DFT results

HSE06 on r²SCAN geometries run on amorphous form of InGaZnO4, In atom (bonded to 5 O; 3.89 Å from the defect) at an O vacancy holding one H (charge +1; as H on metal; the missing O was bonded to 1 Ga and 3 Zn; nearest metals Zn at 1.8 Å, Zn at 1.9 Å, Zn at 2.6 Å, Ga at 3.0 Å and In at 3.4 Å) (remark: such values missed their lab check, which had only other elements; a learned potential made the glass) finished: indium-115 quadrupolar coupling C_Q = 275 MHz